DFT results

Crystal, Symmetry, Method, Bulk modulus [GPa]
Ni2IrSn4, "C2/m, monoclinic", DFT (r2SCAN), 124